Calculated properties

We ran r2SCAN+rVV10 on the (100) surface of CaRh2Ge2 in I4/mmm (6.2 Å film) and found that its surface energy is 1.76 J m⁻².